compound, space group, case, method, optimal orientation-averaged p-type S²σ from a model fitted to full e-ph matrix elements [μW/(cm K²)]
Mg2BaP2, P-3m1, -, "a model fitted to full electron-phonon transport (PBEsol, on bands fitted to HSE06's, with spin-orbit coupling)", 10
In2MgTe4, I-4, -, "a model fitted to full electron-phonon transport (PBEsol, on bands fitted to HSE06's, with spin-orbit coupling)", 12
CaP, P-62m, -, "a model fitted to full electron-phonon transport (PBEsol, on bands fitted to HSE06's, with spin-orbit coupling)", 5.9
chalcopyrite BeSiAs2, -, -, "a model fitted to full electron-phonon transport (PBEsol, on bands fitted to HSE06's, with spin-orbit coupling)", 35
T2-Al2MgC2, -, -, "a model fitted to full electron-phonon transport (PBEsol, on bands fitted to HSE06's)", 24
uzonite (As4S5), -, -, "a model fitted to full electron-phonon transport (PBEsol, on bands fitted to HSE06's)", 3.3
ordered Mg0.5Cd0.5SnP2, I-4, -, "a model fitted to full electron-phonon transport (PBEsol, on bands fitted to HSE06's, with spin-orbit coupling)", 18
Al2MgSiN4, Pmn21, carriers: holes, "a model fitted to full electron-phonon transport (PBEsol, on bands fitted to HSE06's)", 14